Computed values

At the DFT-r2SCAN level, the (001) double perovskite Sr₂LuIrO₆ surface (top layer O, then 2 Sr and, on the other side, top layer 2 O, then LuIr) shows a γ_avg of 1.29 J/m² and a mean tensile surface stress τ (in-plane average) of 0.5 N/m.